r²SCAN + SOC predicts that C8H8B2F4 (P21/c, No. 14) has a spin-splitting energy ΔE (VB) of 0.00 meV, a spin-splitting parameter α of the valence band of 0.00 eV Å, a conduction-band spin splitting Δ_c of 0.00 meV and a linear spin-splitting coefficient of the conduction band of 0.00 eV Å. r²SCAN + SOC predicts that ordered Hf0.5Ti0.5RhBi (Pm, No. 6) has a spin-splitting energy ΔE (VB) of 0.00 meV, a conduction-band spin splitting Δ_c of 0.00 meV and a linear spin-splitting coefficient of the conduction band of 0.06 eV Å. r²SCAN + SOC predicts that BaSrSiO4 (P212121, No. 19) has a spin-splitting energy ΔE (VB) of 4 meV and a conduction-band spin splitting Δ_c of 0.00 meV. r²SCAN + SOC predicts that ScNbO4 (C2/m) has a spin-splitting energy ΔE (VB) of 0.00 meV, a spin-splitting parameter α of the valence band of 0.00 eV Å, a conduction-band spin splitting Δ_c of 0.00 meV and a linear spin-splitting coefficient of the conduction band of 0.00 eV Å. r²SCAN + SOC gives Li2Cr2O7·2H2O (Cc, No. 9) a spin-splitting energy ΔE (VB) of 3 meV and a conduction-band spin splitting Δ_c of 0.00 meV. r²SCAN + SOC predicts that Ag2GeBr4 (Fdd2, No. 43) has a spin-splitting energy ΔE (VB) of 0.00 meV and a conduction-band spin splitting Δ_c of 13 meV. r²SCAN + SOC predicts that LaYS3 (P21/m, No. 11) has a spin-splitting energy ΔE (VB) of 0.00 meV, a spin-splitting parameter α of the valence band of 0.00 eV Å, a conduction-band spin splitting Δ_c of 0.00 meV and a linear spin-splitting coefficient of the conduction band of 0.00 eV Å. r²SCAN + SOC predicts that Sr3InAs3 (Pnma, No. 62) has a spin-splitting energy ΔE (VB) of 0.00 meV, a spin-splitting parameter α of the valence band of 0.00 eV Å, a conduction-band spin splitting Δ_c of 0.00 meV and a linear spin-splitting coefficient of the conduction band of 0.00 eV Å. r²SCAN + SOC predicts that C32H40N2O4 (P1, No. 1) has a spin-splitting energy ΔE (VB) of 0.00 meV and a conduction-band spin splitting Δ_c of 0.00 meV. r²SCAN + SOC predicts that KLi2As (Pmmn, No. 59) has a spin-splitting energy ΔE (VB) of 0.00 meV, a spin-splitting parameter α of the valence band of 0.00 eV Å, a conduction-band spin splitting Δ_c of 0.00 meV and a linear spin-splitting coefficient of the conduction band of 0.00 eV Å. r²SCAN + SOC predicts that C10H10CdCl2N2S2 (C2/c) has a spin-splitting energy ΔE (VB) of 0.00 meV, a spin-splitting parameter α of the valence band of 0.00 eV Å, a conduction-band spin splitting Δ_c of 0.00 meV and a linear spin-splitting coefficient of the conduction band of 0.00 eV Å. r²SCAN + SOC predicts that KLiCdSe2 (P3m1, No. 156) has a spin-splitting energy ΔE (VB) of 0.00 meV and a conduction-band spin splitting Δ_c of 0.00 meV.